Computed values

- CaN2 (I4/mmm), Ta substituting for Ca, 1 in 8: PET-OMAD-S (machine-learned potential) substitution energy E_sub 0.64 eV
- CuBi (P63/mmc), (11-20) surface, 8.7 Å film: PET-OMAD-S (machine-learned potential) surface energy per unit area 0.69 J/m^2
- MoRuAl4 (Cmmm): DFT (PBE) DOS within ~0.4 eV of E_F 0.839 states/eV per atom
- antifluorite dilithium telluride(110) surface, 11.5 Å film: DFT (PBE) electron affinity χ 2.46 eV